Computed values

At the hybrid DFT (HSE06) level, the (110) face of rock-salt LiI (6.3 Å film) shows a mean distance to the nearest neighbour of 2.895 Å, a distance between the film's outermost nuclei of 4.250 Å and a shortest distance between two atoms of 2.793 Å.
At the hybrid DFT (HSE06) level, the (100) surface of Pd2In3 (P4/mbm) (10.9 Å film) shows a density of states within about 0.2 eV of the Fermi level of 0.353 states/eV per atom.
At the DFT-PBEsol level, ScZrSnC (P$\bar{6}$m2) shows an elastic constant C33 of 223.4 GPa, an elastic constant C44 of 74.56 GPa, a Poisson's ratio (Hill average) of 0.221, a longitudinal speed of sound in a polycrystal of 6.024 km/s, a transverse speed of sound in a polycrystal of 3.607 km/s and an elastic Debye temperature of 456.5 K.
At the DFT (r2SCAN) level, a Cd atom occupying a Ca lattice site in CaPtF$_{6}$ (R$\bar{3}$) (1 in 4) shows a substitution energy of 5.35 eV.
At the DFT (r2SCAN) level, Pb substituting for In in MgIn2SnAs4 (I-42m) (1 in 10) shows a computed widest gap near the Fermi level of 0.358 eV and a computed gap between filled and empty levels of 0.000 eV.
According to DFT (r2SCAN), Zr$_{2}$Ir$_{2}$NiCuAl$_{2}$ (P$\bar{4}$m2) has a density of states within about 0.4 eV of the Fermi level of 0.605 states/eV per atom.
At the hybrid DFT (HSE06) level, the (001) face of KAlS$_{2}$ (C2/c) (7.6 Å film) shows a computed smallest direct gap of 4.041 eV.
According to optB88-vdW, Y$_{2}$PtNi$_{3}$Si$_{4}$ (P$\bar{4}$m2) has a density of states within about 0.4 eV of the Fermi level of 0.471 states/eV per atom.